Computed values

BiSb₃Te₆ (space group R3m, No. 160) was studied in LDA, where its formation energy equals -0.14 eV/atom.
InBa₂SbSe₅ (space group Cmc2₁, No. 36) was studied in r²SCAN (remark: doubtful: it includes the strain energy of another functional's geometry), where its formation energy equals -1.37 eV/atom.
GeSnC (space group P3m1) was studied in PBE (remark: doubtful: it includes the strain energy of another functional's geometry), where its formation energy equals 1.47 eV/atom.
Within rSCAN, Ti₃CN₂ (space group Cmcm, No. 63) (remark: doubtful: it includes the strain energy of another functional's geometry) is found to have a formation energy of -1.70 eV/atom.